The (111) surface plane of L21 Pd2MnGe (top layer Pd, then Ge) was studied in DFT (r2SCAN), where its work function equals 4.35 eV.
The (001) surface plane of Cu2BeSiS4 (I-42m) (top layer half a layer of Cu, then 2 S) was studied in DFT (r2SCAN), where its surface energy γ equals 0.69 J m-2.
Within r²SCAN with HSE06 band edges, a vacant Ge site (VGe) in chalcopyrite MgGeAs2 (at the chemical potential limit most favorable to the defect) (remark: further charges may be stable) is found to have an E_form at the VBM (q = +2) of 1.50 eV, an E_form at the VBM (q = +1) of 1.70 eV, an E_form at the VBM (q = 0) of 1.92 eV, an E_form at the VBM (q = -1) of 3.35 eV, an E_form at the VBM (q = -2) of 4.51 eV and an E_form at the VBM (q = -3) of 6.28 eV.
A Se-for-As substitution (SeAs) in As2SO6 (P21212) was studied in r²SCAN+rVV10 with HSE06 band edges, where its (+1/0) thermodynamic transition level above the valence band edge equals 2.54 eV, its donor ionization energy (+1/0) equals 3.26 eV, its acceptor ionization energy (0/−1) equals 2.64 eV, its (0/−1) thermodynamic transition level below the conduction band edge equals 3.16 eV, its (−1/−3) thermodynamic transition level above the valence band edge equals 3.62 eV and its (−1/−3) thermodynamic transition level below the conduction band edge equals 2.17 eV.